Computed values

Crystal & Space group & Theory & Remark & Energy of mixing from Ta3NbO10 and V3NbO10 in the Amm2 structure [meV/atom] \\
\hline
Ta2VNbO10 (tantalum vanadium niobium oxide) & Amm2 & PBE & doubtful: the cell and its end members may not have kept one structure & 18.10 \\